First-principles data

pristine Ir(111), surface Ir atom (bonded to 9 Ir, and to C of the adsorbate; 0.1 Å above the adsorbate-free surface's top heavy atom; one of 3 alike) beside intact adsorbed CF, at a coverage of 0.98/nm² by RPBE ΔSCF on r2SCAN+rVV10 geometries (remark: its lab check passed, but had no case like this) → Ir 4f7/2 binding energy (referenced to the Fermi level, calibrated to one measured line) 60.55 eV, XPS chemical shift of Ir 4f7/2 from the substrate component -0.26 eV